First-principles data

Formula; System; Theory; Remark; ⁶⁹Ga isotropic hyperfine coupling [MHz]; ⁶⁹Ga anisotropic hyperfine parameter b (A∥ = a + 2b) [MHz]
wurtzite gallium(III) nitride; complex formed by a boron substitutional on gallium and an iron substitutional on gallium, charge 0, spin 5/2, about C1 symmetry, nucleus: Ga with 4 N at 1.94 to 1.95 Å, 3.17 Å from the atom with the most spin; DD-PBE0 on HSE06 geometries; the isotropic part lacks core polarization; 6.92; 1.11